Calculated properties

Crystal  Method  Remark  log10 k$_{f}$(200 °C) in s⁻¹  log10 k$_{f}$(300 °C) in s⁻¹  log10 k$_{f}$(400 °C) in s⁻¹  log10 of the reverse rate coefficient in s⁻¹ per surface site at 300 °C, for unit coverages of the reacting species
splitting of surface-bound BH into adsorbed boron and hydrogen atoms on Mo(111)  harmonic transition-state theory on rev-vdW-DF2  this method missed its lab check on barriers  7.9  8.6  9.2  8.8